First-principles data

ωB97X-D3(BJ) predicts that gaseous TiCl3(NMe2) (name: trichloro(dimethylamido)titanium) has a zero-point energy of 2.369 eV. r²SCAN predicts that an O atom (neighbours Zn at 1.93 Å (which has 4 O), Zn at 1.94 Å (4 O), In at 2.17 Å (5 O), In at 2.44 Å (6 O); 2.37 Å from the defect) at interstitial H (charge 0; as H on metal; nearest metals Zn at 1.8 Å, Zn at 1.8 Å, In at 2.1 Å, Zn at 2.9 Å and In at 3.5 Å) in a-InGaZnO (In:Ga:Zn = 5:1:6) (remark: a learned potential made the glass; the structure isn't a minimum in HSE06; this form is never the stable one in HSE06) has a contact hyperfine parameter for O-17 of -27.5 MHz, a smallest-magnitude principal value of the ¹⁷O hyperfine tensor of -4.3 MHz, a ¹⁷O HFC tensor principal value of intermediate magnitude of -4.5 MHz and a principal ¹⁷O hyperfine coupling constant of largest magnitude of -73.6 MHz. r2SCAN ΔSCF on r2SCAN+rVV10 geometries predicts that a surface Zn atom (bonded to 4 O; 2.6 Å below the adsorbate-free surface's top heavy atom) beside the adsorbed product of the step O-ZrCl3* + H2O → O-ZrCl2(OH)* + HCl (earlier: ZrCl4 binds at O-H and loses Cl as HCl) on amorphous InGaZnO4 with 6.9 OH per nm² (coverage 0.86 per nm²) (remark: its lab check passed, but had no case like this; one small patch, and a learned potential made the glass; the surface is metastable, as it has a lower form; its calibration, in a metal, may not carry over; the product may have lower forms) has a Zn 2p3/2 binding energy (referenced to the vacuum level of the adsorbate-free surface, calibrated to one measured line) of 1025.87 eV. DFT-LDA gives wurtzite AlN with Be on 12.5% of the cation sites and Sn on 12.5% of the cation sites (stress-free, one quasi-random Al36Be6Sn6N48 cell) an ε11^S (static, ⊥ c) of 9.37 and a static k value along c at fixed strain of 11.07. r2SCAN molecular dynamics predicts that the recoil ejection of Si(OH) from the surface of Si(111), with one OH on each top Si atom (kick along the outward normal to the group Si(OH) as a whole, which has 3 Si-Si bonds to the surface and whose Si lies 2.15 Å below the highest atom, 1.15 nm² cell at 0 K, one trajectory after a recoil of 7.871 eV) has a kinetic energy of the Si(OH) centre-of-mass motion normal to the surface after 8.8 fs of 6.99 eV, a kinetic energy of the Si(OH) centre-of-mass motion normal to the surface after 19.3 fs of 4.76 eV, a kinetic energy of the Si(OH) centre-of-mass motion normal to the surface after 31.3 fs of 2.76 eV, a kinetic energy of the Si(OH) centre-of-mass motion normal to the surface after 47.8 fs of 1.89 eV, a kinetic energy of the Si(OH) centre-of-mass motion normal to the surface after 67.3 fs of 1.40 eV and a kinetic energy of the Si(OH) centre-of-mass motion normal to the surface after 88.3 fs of 1.05 eV. PBEsol + transition-state theory with r2SCAN vibrations gives Pt_ad on Pt-terminated I4/mmm Pt2Si(101) (ideal cut, lowest-energy termination) (remark: the same calculation in r2SCAN missed its lab check on pure metals' adatoms; this ideal face wouldn't be stable in equilibrium) a log10 D_defect (cm²/s) at 300 °C, ⊥ [010] of -7.4, a log10(δD_s / cm³ s⁻¹) at 100 °C across [010], stoichiometric crystal of -37.0, a log10(δD_s / cm³ s⁻¹) at 300 °C across [010], stoichiometric crystal of -27.3 and a log10(δD_s / cm³ s⁻¹) at 400 °C across [010], stoichiometric crystal of -24.6. transition-state theory on optB88-vdW//r2SCAN+rVV10 predicts that the reaction O-H* + Hf(MeCp)2Me(OMe) → O-Hf(MeCp)2Me* + MeOH (Hf(MeCp)2Me(OMe) = methoxo(methyl)bis(methylcyclopentadienyl)hafnium) at a full inhibitor layer of acetylacetone (enol) (bound by Hacac + OH* → C5H7O2* + H2O; 3.3 per nm²) on non-crystalline HfO2 with 6.7 surface OH groups per square nanometer (1.19 nm² cell, gas at 10 Pa) (remark: not checked against measurements; a higher saddle may lie on the way; a lower path may exist; a spectator ligand has slipped on or left its metal; a surface atom is drawn up, over an unknown barrier; an unconfirmed saddle; one patch of a glass that a learned potential made; with estimated vibrations) has a log10 of the rate constant from the adsorbed state in s⁻¹ at 250 °C of -19.1. r2SCAN+rVV10//rev-vdW-DF2 predicts that CH2CC/Ru(10-15) (remark: the same calculation in rev-vdW-DF2 missed its lab check) has an E_form using CH4 gas and H2 gas as references of 2.36 eV. r2SCAN ΔSCF on r2SCAN+rVV10 geometries gives a surface Al atom (bonded to 3 O, and to N of the adsorbate; 0.3 Å above the adsorbate-free surface's top heavy atom; one of 2 alike) beside intact adsorbed SiMe2(NMe2)2 on bare (0001) surface of α-Al2O3 (coverage 0.73 per nm²) (remark: its lab check passed, but had no case like this; its calibration, in a metal, may not carry over; at best metastable, as a reacted form is lower) an Al 2p3/2 binding energy (referenced to the vacuum level of the adsorbate-free surface, calibrated to one measured line) of 78.29 eV. transition-state theory on rev-vdW-DF2//r2SCAN+rVV10 gives the reaction SiH3CH3(g) → SiH2CH3* + H* (dissociative adsorption) at the two atoms of one dimer (bare Si and bare Si) on clean Si(001)-2×1 with one Ga atom just underneath the site (2.36 nm² cell) (remark: r2SCAN+rVV10 missed its lab check on barriers) a lg(k/s⁻¹), adsorbed state → TS, at 800 °C of 10.3 and a lg(k/s⁻¹), adsorbed state → TS, at 1000 °C of 10.6. binary-encounter-Bethe (BEB) theory on Hartree-Fock orbitals with an ωB97M-V threshold gives gaseous ScCl2(SMe) (name: dichloro(methanethiolato)scandium) (remark: not checked against measurements; Hartree-Fock's electronic state may differ from DFT's) a total ionization cross section at an incident electron energy of 10 eV of 0.0913 Å², a total ionization cross section at an incident electron energy of 12 eV of 0.627 Å², a total ionization cross section at an incident electron energy of 15 eV of 2.56 Å², a total ionization cross section at an incident electron energy of 20 eV of 6.49 Å², a total ionization cross section at an incident electron energy of 30 eV of 11.4 Å² and a total ionization cross section at an incident electron energy of 50 eV of 15.2 Å². ωB97M-V/SMD//B3LYP-D4 predicts that water-induced Ge–Si bond scission in aqueous Ge(OH)3-SiH3 (a molecular model of SiGe) (3 further explicit waters, in pure water, associative path) (remark: this method missed its lab check) has a free energy of the pre-reaction complex with respect to the isolated reactants at 25 °C of 13.2 kJ/mol, a Gibbs energy change from the separated reactants to the first intermediate (adduct) at 25 °C of 85.7 kJ/mol, a ΔG(isolated reactants → transition state 2) for cleavage of the Ge–Si bond at 25 °C of 171.9 kJ/mol, a Gibbs free energy of the second intermediate (bond cleaved, new group on the central atom) relative to the separated reactants at 25 °C of 168.0 kJ/mol and a relative Gibbs energy of the post-reaction complex (25 °C, separated reactants as zero) of -5.6 kJ/mol. r2SCAN-D4//PBE0-D3(BJ) gives the gas-phase reaction BaEt2 → BaHEt + C2H4 (remark: not checked against measurements) a reaction enthalpy ΔHr at T = 298 K of 107.1 kJ/mol. ωB97M-V/SMD//B3LYP-D4 gives the aqueous cleavage of the Si-C bond of SiF3-CH3 (a cluster model of a low-k organosilicate) by NH2O⁻ (3 further explicit waters, etchant at 1 mol/L, associative path) (remark: this method missed its lab check; the change with temperature is unreliable) a Gibbs free energy of activation ΔG‡ at 80 °C for the greatest climb from the reactants or any previously reached minimum of 125.7 kJ/mol and a log10(k_Eyring/s⁻¹) per bond at 80 °C with 1 mol/L etchant of -5.7. r2SCAN+rVV10 gives single Sb atom on freestanding 1H-WSe2 monolayer with two adjacent Se column vacancies (four Se atoms missing) (where it lands, in a periodic sheet of 77 atoms) an energy of the highest occupied state referenced to the atom-side vacuum level of -5.25 eV and a lowest unoccupied level relative to vacuum on the atom side of -4.92 eV. HISS predicts that a Ga dangling bond (backed by three N) with added H near the interface of SiO2 on GaN(1-100) (0.6 Å into the GaN from interface 1) (remark: one site in one model; a lower structure may be missing; not checked against measurements) has an E_bind of H (isolated-atom reference, positive = stable against loss of the atom), same charge 0 with and without the atom of 3.43 eV and an energy cost of removing the bound H as a free atom with EF at the conduction band edge of GaN of 3.43 eV.